Computed values

Formula	Space group	Functional	Result
tetragonal Cs2CdGeS4	I-4	MACE-MPA-0 (machine-learned potential)	elastic stiffness coefficient c44 9.57 GPa; Poisson's ratio νH in the Hill approximation 0.331; isotropic aggregate VP 3.003 km/s; speed of sound (shear waves, polycrystal) 1.510 km/s; elastic-constant Debye temperature TD 159.2 K
hexagonal LiHfNO	P-6m2	MACE-MPA-0 (machine-learned potential)	elastic stiffness coefficient c44 106.3 GPa; Poisson's ratio νH in the Hill approximation 0.312